Calculated properties

[PBEsol ΔSCF on r2SCAN+rVV10 geometries] hydroxylated monoclinic HfO2(-111), with 2.3 terminal OH and 2.3 bridging OH per nm², C atom (bonded to 3 H and Hf, and to Hf of the surface) of intact adsorbed HfCp2Me2, coverage 0.76 per nm² (remark: not checked against measurements): core-level C 1s binding-energy shift (relative to C bonded to 3 H and Hf in gaseous HfCp2Me2) = 0.08 eV
[PBEsol ΔSCF on r2SCAN+rVV10 geometries] α-cristobalite SiO2(101) surface with 4.9 single silanol groups per nm², C atom (in C4H13N2O3Si; bonded to 3 H and N; one of 3 alike) of the adsorbed product of the step O-SiH(NMe2)2* + O3 → O-SiH(NMe2)(NMeCH2-OOOH)* (earlier: SiH(NMe2)3 binds at O-H and loses NMe2 as HNMe2), coverage 0.61 per nm² (remark: not checked against measurements; the product may have lower forms): C 1s core-electron binding energy shift (ΔCEBE) from C attached to 3 H and one N in gaseous (Me2N)3SiH = 0.23 eV